crystal & space group & functional & remark & volume [Å³ per atom] \\
\hline
Sr4SbBr5 & C2/m & r2SCAN & - & 39 \\
MnFe2Co3 & P4/mmm & MACE-MPA-0 (machine-learned potential) & - & 12 \\
Ag4Sn & I4/m & HISS & - & 19 \\
BaAgSi & Immm & PBEsol & - & 27 \\
MgYSc2Zn4 & R-3m & PET-MAD-S 1.6 (machine-learned potential) & - & 19 \\
Sr2CuSb & I4/mmm & HSE06 & - & 30 \\
Ga2AlAs3 & C2 & r2SCAN & - & 23 \\
PdPt3Ge2 & Pmc21 & MACE-MPA-0 (machine-learned potential) & doubtful: it relaxed to a cell whose proportions differ from the given one's by over 8% & 16 \\
Co2PtNi & I4/mmm & EAM (force field) & - & 12 \\
BaLaF5 & P4/mmm & r2SCAN & - & 15 \\
La3Zn2Al & P4/mmm & PBEsol & - & 25 \\
V2Co2Zn & P4/mbm & MACE-MPA-0 (machine-learned potential) & - & 12 \\
La3RhO7 & Cmcm & HSE06 & - & 14 \\
Fe2Co2Al7 & C2/m & EAM (force field) & - & 15 \\
BaCo2O3 & P2/m & PBEsol & doubtful: it relaxed to a cell whose proportions differ from the given one's by over 8% & 14 \\
FeCo2Ni2 & R-3m & MEAM (force field) & - & 11 \\